With DFT-r2SCAN, we obtain for Gd3Sn7 (Cmmm) an electrons per atom (filled shells, Gd 5d) of 2.4, a band centre from the Fermi level (filled shells, Gd 5d) of -2.37 eV, an electrons per atom (filled shells, Gd 4f) of 7.0, a band centre from the Fermi level (filled shells, Gd 4f) of -5.58 eV, an electrons per atom (filled shells, Sn 5s) of 1.4 and a band centre from the Fermi level (filled shells, Sn 5s) of -7.18 eV.

With DFT-r2SCAN, we obtain for monazite TbPO4 an electrons per atom (filled shells, Tb 5d) of 1.1, a band centre from the valence band top (filled shells, Tb 5d) of -3.40 eV, an electrons per atom (filled shells, P 3p) of 1.0, a band centre from the valence band top (filled shells, P 3p) of -5.03 eV, an electrons per atom (filled shells, O 2p) of 5.0 and a band centre from the valence band top (filled shells, O 2p) of -2.68 eV.

Calculations on CaAu2Ga (R-3m) with DFT-r2SCAN yield an electrons per atom (filled shells, Au 5d) of 9.7, a band centre from the Fermi level (filled shells, Au 5d) of -4.91 eV, an electrons per atom (filled shells, Ga 4s) of 1.5, a band centre from the Fermi level (filled shells, Ga 4s) of -6.56 eV, an electrons per atom (filled shells, Ga 4p) of 2.7 and a band centre from the Fermi level (filled shells, Ga 4p) of -3.24 eV.

Calculations on trigonal Ac1 Li1 Pt2 Si2 (P-3m1) with DFT-r2SCAN yield an electrons per atom (filled shells, Si 3p) of 2.9 and a band centre from the Fermi level (filled shells, Si 3p) of -3.76 eV.

Calculations on C30H22F10N2O4 (P-1) with r2SCAN+rVV10 yield an electrons per atom (filled shells, N 2p) of 3.5, a band centre from the valence band top (filled shells, N 2p) of -6.27 eV, an electrons per atom (filled shells, F 2p) of 5.2 and a band centre from the valence band top (filled shells, F 2p) of -6.35 eV.

Calculations on orthorhombic Cu1 F5 Pd1 Rb1 (Imma) with r2SCAN+U yield an electrons per atom (filled shells, F 2p) of 5.7 and a band centre from the valence band top (filled shells, F 2p) of -5.12 eV.

With DFT-r2SCAN, we obtain for rhombohedral Cu4 In1 P10 (R3m) an electrons per atom (filled shells, Cu 3d) of 9.7, a band centre from the Fermi level (filled shells, Cu 3d) of -2.73 eV, an electrons per atom (filled shells, In 5s) of 1.3, a band centre from the Fermi level (filled shells, In 5s) of -4.72 eV, an electrons per atom (filled shells, In 5p) of 1.8 and a band centre from the Fermi level (filled shells, In 5p) of -3.23 eV.

With DFT-r2SCAN, we obtain for hexagonal Al1 Ni1 Pd1 Zr1 (P63mc) an electrons per atom (filled shells, Al 3p) of 2.4 and a band centre from the Fermi level (filled shells, Al 3p) of -2.90 eV.

Calculations on monoclinic Cl1 Cu2 H3 O3 (P21/c) with r2SCAN+U yield an electrons per atom (filled shells, Cu 3d) of 9.2, a band centre from the valence band top (filled shells, Cu 3d) of -3.39 eV, an electrons per atom (filled shells, O 2p) of 5.1, a band centre from the valence band top (filled shells, O 2p) of -3.89 eV, an electrons per atom (filled shells, H 1s) of 0.3 and a band centre from the valence band top (filled shells, H 1s) of -6.27 eV.

Calculations on monoclinic Cs1 F3 Mn1 O3 P1 (P21) with r2SCAN+U yield an electrons per atom (filled shells, O 2p) of 5.1, a band centre from the valence band top (filled shells, O 2p) of -3.24 eV, an electrons per atom (filled shells, F 2p) of 5.6 and a band centre from the valence band top (filled shells, F 2p) of -3.89 eV.

With DFT-r2SCAN, we obtain for orthorhombic B3 Ba4 K1 O9 (Ama2) an electrons per atom (filled shells, O 2p) of 5.2 and a band centre from the valence band top (filled shells, O 2p) of -2.20 eV.

With DFT-r2SCAN, we obtain for tetragonal Al4 Cu9 La1 (I4/mcm) an electrons per atom (filled shells, Al 3p) of 2.7 and a band centre from the Fermi level (filled shells, Al 3p) of -3.29 eV.

With DFT-r2SCAN, we obtain for Hf2Ni9Cu (P4/mmm) an electrons per atom (filled shells, Hf 5d) of 3.3, a band centre from the Fermi level (filled shells, Hf 5d) of -3.20 eV, an electrons per atom (filled shells, Ni 3d) of 8.9, a band centre from the Fermi level (filled shells, Ni 3d) of -1.96 eV, an electrons per atom (filled shells, Cu 3d) of 9.7 and a band centre from the Fermi level (filled shells, Cu 3d) of -2.72 eV.

With DFT-r2SCAN, we obtain for Pb4Ga4GeS12 (P-421c) an electrons per atom (filled shells, Pb 6s) of 1.9, a band centre from the valence band top (filled shells, Pb 6s) of -6.45 eV, an electrons per atom (filled shells, Pb 6p) of 1.4, an electrons per atom (filled shells, Ga 4s) of 1.0, a band centre from the valence band top (filled shells, Ga 4s) of -7.37 eV and an electrons per atom (filled shells, Ga 4p) of 1.7.

With DFT-r2SCAN, we obtain for MgRh2P (Pnma) an electrons per atom (filled shells, Rh 4d) of 8.4, a band centre from the Fermi level (filled shells, Rh 4d) of -2.92 eV, an electrons per atom (filled shells, P 3p) of 3.7 and a band centre from the Fermi level (filled shells, P 3p) of -5.59 eV.

With DFT-r2SCAN, we obtain for orthorhombic Bi1 Nb1 Sn1 (Fddd) an electrons per atom (filled shells, Nb 4d) of 4.4, a band centre from the Fermi level (filled shells, Nb 4d) of -2.36 eV, an electrons per atom (filled shells, Sn 5s) of 1.4, a band centre from the Fermi level (filled shells, Sn 5s) of -7.57 eV, an electrons per atom (filled shells, Sn 5p) of 2.5 and a band centre from the Fermi level (filled shells, Sn 5p) of -3.01 eV.

With DFT-r2SCAN, we obtain for tetragonal As2 Cr1 La2 O2 Pd1 (P-4m2) an electrons per atom (filled shells, Pd 4d) of 9.2, a band centre from the Fermi level (filled shells, Pd 4d) of -3.65 eV, an electrons per atom (filled shells, As 4s) of 1.6, a band centre from the Fermi level (filled shells, As 4s) of -11.42 eV, an electrons per atom (filled shells, As 4p) of 3.8 and a band centre from the Fermi level (filled shells, As 4p) of -3.33 eV.

Calculations on orthorhombic In1 Mn1 Sc1 Se3 (Cmcm) with r2SCAN+rVV10 yield an electrons per atom (filled shells, Se 4p) of 4.7 and a band centre from the valence band top (filled shells, Se 4p) of -2.85 eV.

With DFT-r2SCAN, we obtain for monoclinic Hf1 Mn1 Na1 S4 (Cm) an electrons per atom (filled shells, Mn 3d) of 5.2, a band centre from the Fermi level (filled shells, Mn 3d) of -3.58 eV, an electrons per atom (filled shells, Hf 5d) of 2.6, an electrons per atom (filled shells, S 3p) of 4.8 and a band centre from the Fermi level (filled shells, S 3p) of -3.25 eV.

Calculations on cubic Ge1 P4 Sr4 (P-43n) with r2SCAN+rVV10 yield an electrons per atom (filled shells, Ge 4s) of 1.2, a band centre from the valence band top (filled shells, Ge 4s) of -9.67 eV, an electrons per atom (filled shells, Ge 4p) of 2.6, an electrons per atom (filled shells, P 3p) of 4.5 and a band centre from the valence band top (filled shells, P 3p) of -1.40 eV.

With r2SCAN+rVV10, we obtain for orthorhombic Bi3 Pt2 Sr3 (Cmcm) an electrons per atom (filled shells, Pt 5d) of 9.3, a band centre from the Fermi level (filled shells, Pt 5d) of -2.89 eV, an electrons per atom (filled shells, Bi 6s) of 1.8, a band centre from the Fermi level (filled shells, Bi 6s) of -11.17 eV, an electrons per atom (filled shells, Bi 6p) of 4.0 and a band centre from the Fermi level (filled shells, Bi 6p) of -2.74 eV.

With DFT-r2SCAN, we obtain for orthorhombic B1 Mn3 (Cmcm) an electrons per atom (filled shells, Mn 3d) of 5.7, a band centre from the Fermi level (filled shells, Mn 3d) of -2.75 eV, an electrons per atom (filled shells, B 2p) of 2.9 and a band centre from the Fermi level (filled shells, B 2p) of -3.95 eV.

With r2SCAN+rVV10, we obtain for InBrF2 (C2/m) an electrons per atom (filled shells, In 5s) of 0.6, a band centre from the valence band top (filled shells, In 5s) of -5.24 eV, an electrons per atom (filled shells, In 5p) of 0.7, a band centre from the valence band top (filled shells, In 5p) of -3.26 eV, an electrons per atom (filled shells, Br 4p) of 5.2 and a band centre from the valence band top (filled shells, Br 4p) of -1.27 eV.

With DFT-r2SCAN, we obtain for tetragonal Co2 In2 Ir1 Sc5 (P4/mbm) an electrons per atom (filled shells, Sc 3d) of 1.9, a band centre from the Fermi level (filled shells, Sc 3d) of -1.95 eV, an electrons per atom (filled shells, Co 3d) of 8.0, a band centre from the Fermi level (filled shells, Co 3d) of -1.67 eV, an electrons per atom (filled shells, Ir 5d) of 8.2 and a band centre from the Fermi level (filled shells, Ir 5d) of -2.92 eV.